Calculated properties

Within r2SCAN+rVV10 with HSE06 band edges, F_Se in AsSe2 (space group C2) (Wyckoff site 4c, atomic coordinates 0.17, 0.79, 0.85) (remark: further charges may be stable) is found to have a PL FWHM (300 K, hole capture, initial charge -1) of 0.35 eV.